DFT results

HfSSe [P3m1], 2D form, 1 layer
functional: LDA
remark: doubtful
electron affinity: 5.24 eV

PtBiSb [R3], In substituting for Bi (site 1 of 2), 25% In
functional: PBEsol
density of states within about 0.4 eV of the Fermi energy: 0.442 states/eV per atom

(001) Hf<sub>2</sub>NbN<sub>3</sub> surface [Cmcm], 4.5 Å film
functional: r2SCAN+rVV10
workfunction: 3.22 eV

HfVS<sub>4</sub> [C2/m], 2D form, 2 layers
functional: r2SCAN
workfunction: 6.15 eV

TiSn<sub>3</sub>O<sub>8</sub> [Cmmm], V<sub>Sn</sub><sup>0</sup> (site 2 of 2), 24-atom cell
functional: B3LYP
remark: doubtful
total spin magnetic moment of the cell: 4 Bohr magnetons
maximum local spin moment: 0.607 Bohr magnetons

Hf<sub>2</sub>Zr<sub>3</sub>NbN<sub>6</sub> [P2/m], V<sub>N</sub><sup>0</sup> (next to 2 Hf, 2 Nb and 2 Zr), 24-atom cell, from the pure elements
functional: r2SCAN
energy of formation: 2.96 eV

BeTiB [P-6m2]
functional: PBE
lattice constant a: 3.275 angstrom
c lattice constant: 3.153 angstrom

K2ClBr [R-3m], O substituting for Cl, 1 in 7
functional: PBEsol
total spin magnetic moment of the cell: 0.999 Bohr magnetons
maximum local spin moment: 0.731 Bohr magnetons

(001) Ti<sub>2</sub>Pd<sub>3</sub> surface [Cmcm], 6.8 Å film
functional: CHGNet 0.3.0 (machine-learned potential)
E<sub>surf</sub>: 0.96 J/m^2

(100) KLaHf<sub>2</sub>O<sub>6</sub> surface [I-42m], 8.5 Å film
functional: r2SCAN
E<sub>surf</sub>: 1.30 J/m^2

(11-20) HfZrCN surface [R3m], 4.9 Å film
functional: PBEsol
average distance from each atom to its closest neighbor: 2.204 angstrom
separation of the film's two opposite outermost atomic planes: 3.293 angstrom
shortest interatomic contact: 2.147 angstrom

(11-20) ZrTiN<sub>2</sub> surface [R-3m], 6.2 Å film
functional: PET-OMat-S (machine-learned potential)
E<sub>surf</sub>: 2.40 J/m^2